{"formula": "Sc10FeRu", "sg": "P-1", "xc": "HSE06", "density of electronic states g(E) within roughly 0.4 eV on either side of the Fermi level [states/eV per atom]": 0.761}
{"formula": "Sr2TeI2", "sg": "R-3m", "xc": "BEEF-vdW", "E_form [eV atom⁻¹]": -1.91}
{"formula": "orthorhombic zinc metasilicate", "sg": "Pnma", "xc": "r²SCAN", "effective mass of electrons [mₑ]": 0.34}
{"formula": "cubic RuCrNb2", "sg": "Fm-3m", "xc": "SevenNet-l3i5 (machine-learned potential)", "volume per atom [Å³ per atom]": 15.6}